DFT results

- Tl2Fe2Br7 [Cm]: r2SCAN+U+rVV10 N_v at room temperature 2.5e+20 cm⁻³, separation of the two highest valence bands in the VBM spin channel 0.03 eV, absolute VBM↑–VBM↓ separation 0.03 eV
- Cs2Cr(NO3)5 [P3221]: r2SCAN+U N_v at room temperature 1.8e+21 cm⁻³, separation of the two highest valence bands in the VBM spin channel 0.00 eV, absolute VBM↑–VBM↓ separation 0.02 eV
- rubidium scandium plutonium sulfide (Rb3Sc2PuS6) [C2/m]: r2SCAN+rVV10 N_v at room temperature 1.1e+21 cm⁻³, separation of the two highest valence bands in the VBM spin channel 0.00 eV, absolute VBM↑–VBM↓ separation 1.38 eV
- sodium tungsten fluoride (Na3WF8) [C2/c]: r2SCAN+U N_v at room temperature 8.9e+20 cm⁻³, separation of the two highest valence bands in the VBM spin channel 0.00 eV, absolute VBM↑–VBM↓ separation 2.48 eV